Calculated properties

## clean Ge(001)-(2×1) apart from the reaction site, reaction SiH2Cl* → SiH2* + Cl* (decomposition of an adsorbed fragment; the group's Cl moves to a surface Ge atom that is three or more bonds from its site, and its Si atom bonds to a surface Ge atom that is two bonds from its site) at the two atoms of one dimer (Ge-SiH2Cl and Ge-Cl), 2.56 nm² supercell
rev-vdW-DF2//r²SCAN+rVV10 results
remark: not checked against measurements
reaction energy (to the product, at the best site found): 0.11 eV

## amorphous indium gallium zinc oxide with an atomic ratio of In:Ga:Zn = 1:2:1, Ga atom (bonded to 4 O; to 5 O without the defect; 2.42 Å from the defect) at an O vacancy holding two H (charge +2; as one H on metal and a hydroxyl; the missing O was bonded to 1 Ga and 3 Zn; nearest metals Zn at 1.8 Å, Zn at 1.9 Å, Zn at 2.1 Å, Ga at 2.4 Å and In at 3.4 Å)
LAK on r²SCAN geometries results
remark: such values missed their lab check; a learned potential made the glass
quadrupole coupling C_Q of ⁷¹Ga: 28.1 MHz

## gas-phase reaction CH2CHNH2 → CH2CHNH + H
CCSD(T)//PBE0-D3(BJ) results
reaction enthalpy at 298 K: 368.7 kJ/mol

## amorphous SiO2 with 4.1 OH per 100 Å² of surface, MoOCl4 adsorbed on a full inhibitor layer of ethanol (bound by EtOH + OH* → C2H5O* + H2O; 3.4 per nm²), less one molecule per cell,, surface cell area 1.45 nm²
transition-state theory on optB88-vdW//r²SCAN+rVV10 results
remark: not checked against measurements; one patch of a glass that a learned potential made; the slab has a lower form; with estimated vibrations
Arrhenius activation energy of molecular desorption (400 °C): 1.09 eV
log10 of the rate constant of molecular desorption in s⁻¹ (250 °C): 7.7
log10 of the rate constant of molecular desorption in s⁻¹ (400 °C): 10.0
log10 of the rate constant of molecular desorption in s⁻¹ (550 °C): 11.5